formula  symmetry  method  result
Rb$_2$AgPbF$_6$  Fm$\bar{3}$m  DFT (r2SCAN)  bare plasma frequency ω$_{pl}$ 2.33 eV; root-mean-square Fermi velocity 5.13 ×10⁵ m/s; ρλ 46.3 ×10⁻¹⁶ Ω m²
Sc$_5$In$_2$Bi$_2$  Cmce  r²SCAN+rVV10  bare plasma frequency ω$_{pl}$ 1.22 eV; root-mean-square Fermi velocity 1.53 ×10⁵ m/s; ρλ 58.0 ×10⁻¹⁶ Ω m²; lowest plasma frequency ω$_p$ 0.80 eV; max. plasma freq. 1.44 eV; resistivity scaling figure of merit ρλ for the best axis 41.8 ×10⁻¹⁶ Ω m²